| crystal | functional | remark | harmonic phonon specific heat at 500 K [J/g·K] | harmonic phonon specific heat at 600 K [J/g·K] |
|---|---|---|---|---|
| a-GaSeS (atomic ratio Ga:Se:S = 12:53:35) | r2SCAN+rVV10 | a learned potential made the glass | 0.394 | 0.398 |